First-principles data

optB88-vdW//r²SCAN+rVV10 predicts that the reaction Hf(NMe2)4 → HfC8H24N4(H)* (in which its N bonds to the surface's H, with what it took from the surface in brackets; Hf(NMe2)4 = tetrakis(dimethylamido)hafnium) on Ru(0001) with 1 ML of H in fcc hollow sites (slab cell with a surface area of 1.01 nm²) (remark: r2SCAN+rVV10 missed its lab check on barriers) has an E$_{a}$ from the adsorbed state of 0.58 eV and a TS energy relative to separated reactants of -0.61 eV. HSE06-D3(BJ)//r²SCAN+rVV10 gives the reaction Si3H8 → SiH(SiH3)2* + H* on clean Ge(100)-p(2×2) with buckled dimers (slab cell with a surface area of 1.28 nm²) (remark: r2SCAN+rVV10 missed its lab check on barriers; a lower path may exist) an E$_{a}$ from the adsorbed state of 0.66 eV and a TS energy relative to separated reactants of -0.44 eV. rev-vdW-DF2//r²SCAN+rVV10 predicts that the reaction Ru(PhEt)(Et-chd) → Ru(PhEt)* + Et-chd* (with further changes of bonds; Ru(PhEt)(Et-chd) = (1-ethyl-1,4-cyclohexadiene)(ethylbenzene)ruthenium) on bare C54-TiSi2(001) (1.57 nm² cell) (remark: r2SCAN+rVV10 missed its lab check on barriers; a higher saddle may lie on the way; crowded by its periodic images; other bonds change too; the adsorbed molecule has a nearly broken bond; the saddle may be that of another motion; the slab has a lower form) has an E$_{a}$ from the adsorbed state of 0.35 eV. HSE06-D3(BJ)//r²SCAN+rVV10 predicts that the reaction Hf(MeCp)2Me(OMe) → HfC13H17O(Cl)* + CH3* (in which the surface's Si-Cl bond parts, with what it took from the surface in brackets; Hf(MeCp)2Me(OMe) = methoxo(methyl)bis(methylcyclopentadienyl)hafnium) on Si(100)-2×1:Cl, with a single Cl on every dimer atom (slab cell with a surface area of 1.18 nm²) (remark: r2SCAN+rVV10 missed its lab check on barriers) has an E$_{a}$ from the adsorbed state of 1.81 eV and a TS energy relative to separated reactants of 1.12 eV.